Within SCAN, V_{C}^{0} (site 2 of 3) in GeSi5C5Sn [P2] (pure-element reservoirs, 24-atom supercell) (remark: doubtful: it includes the strain energy of another functional's geometry) is found to have a defect formation energy of 1.42 eV.

Within LDA, Pd2Au2Ag3(110) [C2/m] (film 7.3 angstroms in thickness) is found to have a density of states within about 0.2 eV of the Fermi level of 0.377 states/eV per atom.

Within HSE06, SrIr2Si2 [P4/nmm] is found to have a calculated band gap of 0.00 eV.

Ti2Ru3Ni2Al3(100) [C2/m] (film 11.9 angstroms in thickness) was studied in GGA-PBEsol, where its calculated band gap equals 0.00 eV.

Within PBEsol+DMFT, PdAgSn4(101) [P4/mmm] (film 7.6 angstroms in thickness) is found to have a largest lasting moment of a d shell in the paramagnet of 0.021 μB, a largest instantaneous moment of a d shell of 0.703 μB and a mass enhancement of the quasiparticles of 1.003.

Ge_{In} in Mg2Ni3In3 [P63/mcm] (1 of 12 replaced) was studied in LDA, where its density of states within about 0.4 eV of the Fermi level equals 0.383 states/eV per atom.

Within HSE12s, Hf substituting for Sc in BaScAu [P4/nmm] (1 in 8) is found to have a density of states within about 0.4 eV of the Fermi level of 1.115 states/eV per atom.

Within vdW-DF, TiIr2 [Cmmm] is found to have a volume of 15.3 Å³/atom.

Within r²SCAN, Nb_{Si} in SiO2 [P6322] (1 of 12 replaced) (remark: doubtful: the cell's symmetry or starting geometry may have kept it from a lower structure) is found to have a substitution energy of 2.72 eV.

Within r²SCAN, CaHfZrIr2 [I-4m2] is found to have a volume of 22.2 Å³/atom.

Within GGA-PBEsol, a (001)-cut slab of Ir2RhAl8 (around 11 Å in thickness, indices relative to the ordered structure's axes, outermost Al exchanged for Ga) is found to have a mean distance to the nearest neighbour of 2.528 Å, a height between the outermost atoms of 9.570 Å and a distance from a replaced site to the nearest atom of the rest of the film of 2.509 Å.

A neutral F interstitial in Zr2TiS2Se4 [P3m1] (36-atom cell, from the pure elements) was studied in LDA (remark: doubtful: it includes the strain energy of another functional's geometry), where its defect formation energy equals -2.46 eV.

Within GGA-PBEsol, ordered CaAs0.25P1.75 [Cm] (remark: doubtful: the cell and its end members may not have kept one structure) is found to have an energy of mixing from CaAs2 and CaP2 in the P21/m structure of -5.834 meV/atom.

Within LDA, K2MgZrSe2S2 [P2/m] is found to have a calculated band gap of 0.90 eV.

MgIn2SnO6 [R3] was studied in GGA-PBEsol (remark: doubtful), where its hole mass (harmonic mean over directions) equals 1.779 m_e.

Cs2AgCl(001) [Cmcm] (film 9.8 angstroms in thickness) was studied in GGA-PBEsol, where its calculated band gap equals 0.23 eV.

A neutral Nb-on-Hf antisite (site 1 of 3) in Hf3Ta3NbC7 [P1] (28-atom cell) was studied in HSE06, where its density of states within about 0.4 eV of the Fermi level equals 0.237 states/eV per atom.

Within r²SCAN, V5Al3(100) [I-4m2] (film 7.4 angstroms in thickness) is found to have a mean distance to the nearest neighbour of 2.567 Å, a distance between the film's outermost nuclei of 5.934 Å and a shortest distance between two atoms of 2.449 Å.

The (010) surface of Ag2TlAsS4 [I222] (16.9 Å film) was studied in WC (remark: doubtful: the cells may differ in a second way, such as a distortion that only some of them made, so their differences needn't come from the stated change), where its calculated band gap equals 0.94 eV.

Within r2SCAN+D4, Na4InBr5(100) [I4/m] (film 19.2 angstroms in thickness) is found to have an ionization energy of 4.19 eV.

Within HSE06, L12 VPd3 (remark: not the ground state; doubtful: it includes the strain energy of another functional's geometry) is found to have an energy of formation of -0.48 eV/atom.

CsTlF2 [C2/m] was studied in r²SCAN, where its energy of formation equals -2.38 eV/atom.

Within HSE06, K2CdSnS4 [I-42m] is found to have an energy of formation of -0.95 eV/atom.

Within optB88-vdW, V_{Co}^{0} (next to 6 Co, 1 Mo and 5 W) in W2MoCo3 [Pmm2] (supercell size: 36 atoms) is found to have a density of states within about 0.4 eV of the Fermi level of 1.179 states/eV per atom.